Calculations on an ordered monolayer of the amine C10H6F17N (R-NH2 → RNH2*, R = 1H,1H,2H,2H-perfluorodecyl) on bare CoSi2(111), ending in a Si-Co-Si trilayer (coverage 2.73 molecules nm⁻², 1 per surface cell) with BEEF-vdW on rev-vdW-DF2 geometries (remark: not checked against measurements) yield a reaction energy per molecule relative to the uncoated surface and gas-phase molecules (negative = favorable) of -1.49 eV and a φ (uncoated substrate) of 5.36 eV.
Calculations on a vanadium interstitial in zinc blende Si0.5Ge0.5 (an ordered alloy, charge 0, spin 1/2, about C3v symmetry, nucleus: Si with 4 Ge at 2.38 to 2.42 Å and 1 V at 2.53 Å, 2.53 Å from the atom with the most spin) with DD-PBE0 on HSE06 geometries (remark: the ground state is unsure) yield a spin-up minus spin-down electron count in the atom's Voronoi cell of 0.015 electrons.
Calculations on a Si dangling bond (backed by three N) with added NH2 near the interface of Si3N4 on the polar faces of GaN (1.0 Å into the amorphous Si3N4 from interface 2, the N face, (000-1), of GaN against Si3N4) with r2SCAN (remark: one site in one model; this method missed its lab check) yield a r(N-H) at charge 0 of 1.008 angstrom, a nitrogen–hydrogen harmonic stretching wavenumber, charge state 0 of 3576 1/cm, an anharmonic ν̃(N–H) stretch, charge state 0 of 3420 1/cm, a harmonic N-D stretch wavenumber at charge state 0 of 2613 1/cm and an anharmonic N-D LVM wavenumber, q = 0 of 2529 1/cm.
With PBEsol, we obtain for the band of the wag of GeH2 bonded to two Ge (one mode per cell) at the reacting site after the step Ge2H6(g) → Ge2H5* + H* (at the two atoms of one dimer (bare Si and bare Ge)) on clean Si(001)-(2×1) surface (A_cell = 2.4 nm²) (remark: not checked against measurements; the product may have lower forms; rough, from few k-points) an IR intensity per cell summed over both in-plane directions of 550 km/mol.
With HSE06, we obtain for V_O + S near the interface of a-HfO2 on a-SiO2 (1.2 Å into the a-HfO2 from interface 1) (remark: one site in one model; a nearby site is lower; a lower state of another sort isn't counted; a lower structure may be missing; the passivant doesn't stay bonded at the defect; includes a wider rearrangement of the stack; an unsure charge correction; not checked against measurements) a S binding energy with E_F at the valence band edge of a-HfO2 (free-atom reference, positive = bound) of 10.27 eV.
Calculations on Rh on Al's site in Ga3AlP4 (P-43m) (an ordered alloy) with DD-RSH-CAM (remark: a charge may not be stable; a further charge may be stable) yield a highest stable charge q of 2 e and a lowest stable defect charge state of -2 e.
Calculations on the third transition state for Si–N bond cleavage by aqueous H2F3⁻ in the silicon nitride cluster model Si(NH2)2(OH)-N(SiH3)2 (3 further explicit waters, etchant at 1 mol/L, associative path; at this point: Si-F forms) with ωB97M-V/SMD//B3LYP-D4 (remark: the vibrations don't confirm a saddle) yield a bond order (Wiberg) of the Si–N linkage to the departing fragment of 0.71, an intrinsic atomic orbital (IAO) charge on the Si center of 1.84 e, a leaving N atom charge (IAO) of -1.34 e and a Wiberg index for the partially formed Si-F bond of 0.05.
Calculations on Cl at the Σ13 (31-40) symmetric tilt grain boundary about [0001] in hcp Ru (one segregated atom for every 0.83 nm² of boundary) with r2SCAN (remark: not checked against measurements; the host has moments that may be an artifact) yield a free-surface segregation energy, ΔE_seg^FS, relative to substitutional solute in bulk Ru, with the solute where cleavage leaves it (negative = segregation favored) of -5.48 eV.
With r²SCAN+rVV10, we obtain for the reaction N-H* + N-B(NH2)2* → (N)2B(NH2)* + NH3 (condensation; following N-H* + BCl3 → N-BCl2* + HCl and then N-BCl2* + NH3 → N-BCl(NH2)* + HCl and then N-BCl(NH2)* + NH3 → N-B(NH2)2* + HCl; the grafted B is bonded to one NH of the surface) on β-Si3N4(0001) with 6.0 NH2 and 6.0 NH per nm² (1.50 nm² cell) (remark: not checked against measurements; includes a rearrangement after desorption) a volatile by-product desorption energy of -0.12 eV.
Calculations on the reaction Si-O + NH3 → Si-NH2 + H-O of one molecule with one Si-O bond in densified non-crystalline SiO2 (one 1.61 Å bond taken as typical, in a 148° Si–O–Si linkage with 4 O on the attacked Si and 2 Si on the leaving-group O, once the product has formed) with r²SCAN+rVV10 (remark: the glass is a bond-switching model; other bonds change too) yield a QTAIM charge of the attacked Si center of 3.24 e, a leaving O Bader charge of -1.44 e, a q_Bader(N of the molecule) of -1.66 e and a q_Bader(transferred H) of 0.63 e.
Calculations on the transition state of the gas-phase protolysis Ta(N(CH3)2)5 + H2O2 → Ta(N(CH3)2)4(OOH) + HN(CH3)2 (singlet path) with ωB97X-D3(BJ) yield an incipient H–N bond distance of 1.27 angstrom and a Mayer's bond order for the nascent hydrogen-nitrogen bond of 0.45.
Calculations on the gas-phase protolysis Ru(CH2CHCH2)2(cod) + HI → Ru(CH2CHCH2)(cod)I + CH3CHCH2 (cod: 1,5-cyclooctadiene) with PBE0-D3(BJ)//ωB97X-D3(BJ) (remark: the same calculation in ωB97M-V missed its lab check on activation energies) yield an enthalpy of the singlet transition state for step 2 of 2 relative to the separated reactants at 298 K of 26.9 kJ mol⁻¹.
Calculations on He trapped at a vacancy of Al in TiAlN2 (I41/amd) (He next to 6 N and 4 Al, one Ti atom moved from its own site to a site of Al) with r2SCAN yield a He vibrational energy ħω (lowest of three modes, frozen host lattice) of 66 meV, a second-lowest of the three local vibrational mode energies of He (host atoms fixed) of 79 meV and an energy of the highest of the three local vibrational modes of He in a frozen host lattice of 81 meV.
Calculations on a C atom (bonded to H and 2 C, and to Co of the surface) of intact adsorbed MgCp2 on clean (0001) surface of cobalt (coverage 1.19 × 10¹⁴ cm⁻²) with PBEsol ΔSCF on r²SCAN+rVV10 geometries (remark: not checked against measurements; partly dissociated, with a bond stretched by over 18%; at best metastable, as a reacted form is lower) yield a core-level C 1s binding-energy shift (relative to C bonded to H, 2 C and Mg in gaseous MgCp2, after adding the adsorbate-free surface's work function) of -0.45 eV.
With HISS, we obtain for interstitial H in the GeO2/Ge(110) interface region (0.9 Å into the amorphous GeO2 from interface 2, bonded to 1 O at charge +1, bonded to 1 O at charge -1, Fermi level at the VBM of Ge, against H2 molecules) (remark: one site in one model; includes a wider rearrangement of the stack; the H stays a proton, with its electrons on the stack's own atoms; not checked against measurements) an E^f (q = -1) of 1.18 eV.
Calculations on the reaction H(surface) + HBr(g) → Br(surface) + H2(g) on 4H-SiC(0001):H (1 ML H on the top Si layer) after substitution of 3.1 H nm⁻² by Br (A = 0.98 nm² per surface cell) with RPBE//r²SCAN+rVV10 (remark: r2SCAN+rVV10 missed its lab check on metals; on the hexagonally stacked one of this polytype's two terraces) yield a cumulative average reaction energy up to this coverage, starting from zero of -0.54 eV and a mean differential reaction energy over the coverage step from 1.0 per nm² to this coverage of -0.54 eV.